Computed values

When Sr2ZnHg2Al in P-6m2, hexagonal is calculated with HSE06 (remark: doubtful: it includes the strain energy of another functional's geometry), the mixing enthalpy with respect to P-6m2 Sr2Zn3Al and P-6m2 Sr2Hg3Al is -24.37 meV/atom.